Simulation summary

elementary step *SiF<sub>3</sub>N(CH<sub>3</sub>)<sub>2</sub> → *SiF<sub>2</sub>N(CH<sub>3</sub>)<sub>2</sub> + *F on the Ni/Si-terminated (010) facet of NiSi in the cell setting with b < a < c by optB88-vdW//rev-vdW-DF2 (remark: not checked against measurements) → reaction energy (each species adsorbed separately) -1.09 eV
Na<sub>2</sub>Si<sub>2</sub>O<sub>5</sub> in the amorphous state, reaction Na-O + HF → Na-F + H-O of one molecule with one Na-O bond, averaged over 3 representative bonds by r²SCAN+rVV10 (remark: this method missed its lab check on reaction energies; a learned potential made the glass; the search is unsure in glasses with a metal; many such bonds gave no path; at some sites the attacked bond doesn't fully break) → reaction energy (from the free gas and the empty glass, negative if favourable) -0.97 eV
N<sub>2</sub>O* dissociation to NO* + N* on N(CH<sub>3</sub>)<sub>2</sub>/Mo(110) with 4.5 N(CH<sub>3</sub>)<sub>2</sub> species/nm², slab cell with a surface area of 1.12 nm² by rev-vdW-DF2 (remark: not checked against measurements; an adsorbed state may be short-lived; it may split as it lands; the layer rearranges into a higher form than its reference, and a lower one may exist) → reaction energy (each species adsorbed separately) -2.32 eV
Si<sub>3</sub>H<sub>8</sub>* → SiH<sub>3</sub>SiHSiH<sub>3</sub>* + H* step on Si-terminated t-WSi<sub>2</sub>(112) at a N(CH<sub>3</sub>)<sub>2</sub> precoverage of 4.0 nm⁻², slab cell with a surface area of 1.24 nm² by optB88-vdW//rev-vdW-DF2 (remark: not checked against measurements) → reaction energy (each species adsorbed separately) -0.29 eV
hydroxylated bixbyite In<sub>2</sub>O<sub>3</sub>(111) surface with a bridging OH density of 3.4 nm⁻², reaction OH* + phenol → OPh* + H2O (surface group's replacement), in-plane supercell area 1.78 nm² by ωB97M-V//r²SCAN+rVV10 (remark: not checked against measurements; the product isn't quite the equation's) → reaction energy (from the separated reactants to the separated products) -0.63 eV, reaction energy (from the separated reactants to the adsorbed products, before desorption) -1.79 eV, desorption energy of the gaseous product 1.16 eV
amorphous SiOₓ with x = 1.5 (modelled as Si44O66), reaction Si-Si + HCl → Si-Cl + H-Si of one molecule with one Si-Si bond, at one 2.42 Å bond picked for a low product, with the attacked Si bonded to 2 O and 2 Si, and the leaving Si to 2 O and 2 Si at angles of 102°, 111° and 117° to the bond by r²SCAN+rVV10 (remark: this method missed its lab check on reaction energies; the glass is a bond-switching model) → reaction energy (from the free gas and the empty glass, negative if favourable) -1.16 eV
hydroxylated hexagonal La<sub>2</sub>O<sub>3</sub>(0001) at a coverage of 10.0 OH per nm², reaction O-H* + O-Zr(NEtMe)3* → (O)2Zr(NEtMe)2* + HNEtMe (later ligand exchange; following O-H* + Zr(NEtMe)4 → O-Zr(NEtMe)3* + HNEtMe; the grafted Zr is bonded to one O and one OH of the surface), in-plane supercell area 1.20 nm² by RPBE//r²SCAN+rVV10 (remark: not checked against measurements) → reaction energy (to the separated products) -0.93 eV, reaction energy (to the separated products, at the best site found) -0.89 eV, reaction energy (to the adsorbed products, before desorption) -0.38 eV, desorption energy of the gaseous product -0.55 eV
the reaction SiH4* + Cl* → SiH3* + HCl* on Si-terminated MnP-type RhSi(011) (axes b < a < c) precovered with 8.8 Cl per nm², 1.58 nm² cell by rev-vdW-DF2 (remark: not checked against measurements) → reaction energy (each species adsorbed separately) -0.46 eV
reaction SiH<sub>2</sub>Cl<sub>2</sub>* → SiH<sub>2</sub>Cl* + Cl* on Si-terminated CoSi<sub>2</sub>(111) precovered with 0.7 iPr-dad per nm², 1.49 nm² cell, iPr-dad: 1,4-diisopropyl-1,4-diazabutadiene by rev-vdW-DF2 (remark: not checked against measurements) → reaction energy (each species adsorbed separately) -0.89 eV
the reaction HF* → F* + H* on Si-terminated ZrSi2(021) (axes c < a < b) by r²SCAN+rVV10//rev-vdW-DF2 (remark: not checked against measurements) → reaction energy (each species adsorbed separately) -1.78 eV
amorphous SiO2 of ordinary density, built by bond switching, reaction Si-O + HBr → Si-Br + H-O of one molecule with one Si-O bond, at one 1.63 Å bond picked for a low product, with the attacked Si bonded to 4 O, and the leaving O to 2 Si at an angle of 133° to the bond by r²SCAN+rVV10 (remark: this method missed its lab check on reaction energies; the glass is a bond-switching model) → reaction energy (from the free gas and the empty glass, negative if favourable) -0.12 eV
amorphous GeSe, reaction Ge-Ge + H2S → Ge-SH + H-Ge of one molecule with one Ge-Ge bond, at one 2.5 Å bond picked for a low product and as typical, with the attacked Ge bonded to 3 Se and 1 Ge, and the leaving Ge to 4 Ge at angles of 82°, 107° and 112° to the bond by PBE0-D3(BJ) on r²SCAN+rVV10 geometries (remark: the same calculation in r2SCAN+rVV10 missed its lab check on reaction energies; a learned potential made the glass) → reaction energy (from the free gas and the empty glass, negative if favourable) 0.15 eV
amorphous SiOₓ with x = 1.75 (modelled as Si40O70), reaction Si-O + HBr → Si-Br + H-O of one molecule with one Si-O bond, at one 1.64 Å bond picked for a low product, with the attacked Si bonded to 4 O, and the leaving O to 2 Si at an angle of 128° to the bond by rev-vdW-DF2 on r²SCAN+rVV10 geometries (remark: the same calculation in r2SCAN+rVV10 missed its lab check on reaction energies; the glass is a bond-switching model) → reaction energy (from the free gas and the empty glass, negative if favourable) -0.33 eV
InF<sub>3</sub>(01-12) facet, ligand transfer F* + SiCl4 → Cl* + SiFCl3, which hands Cl to a top In atom (originally bonded to 6 F; already with 1 Cl in place of as many F), 1.17 nm² slab cell by HSE06-D3(BJ)//r²SCAN+rVV10 (remark: not checked against measurements; other bonds change too) → reaction energy (from the separated reactants to the adsorbed products, before desorption) -0.87 eV
reaction Rh(MeCp)(chd)* + H* → Rh(chd)* + MeCpH* on Rh(211), MeCpH: 1-methylcyclopentadiene, chd: 1,3-cyclohexadiene by rev-vdW-DF2 (remark: this method puts whole depositions too far uphill; an adsorbate's ring lies on the surface, and has nearly left its metal) → reaction energy (each species adsorbed separately) -1.71 eV
elementary step SiFCH<sub>3</sub>* → CH<sub>3</sub>* + SiF* over Mo/Si-terminated MoSi<sub>2</sub>(110) (tetragonal phase) by optB88-vdW//rev-vdW-DF2 (remark: not checked against measurements) → reaction energy (each species adsorbed separately) 0.41 eV